| Formula | Case | Functional | Remark | Principal ¹⁷⁷Hf hyperfine value (smallest in size) [MHz] | Principal ¹⁷⁷Hf hyperfine value (middle in size) [MHz] | Principal ¹⁷⁷Hf hyperfine value (largest in size) [MHz] |
|---|---|---|---|---|---|---|
| monoclinic hafnium dioxide | interstitial Ti, charge +3, spin 1/2, about C1 symmetry, nucleus: Hf with 7 O at 2.02 to 2.27 Å and 1 Ti at 2.69 Å, 2.69 Å from the atom with the most spin | HSE06 hybrid DFT | hardly checked against measurements for such a metal; the isotropic part lacks core polarization | 0.16 | -6.82 | -7.73 |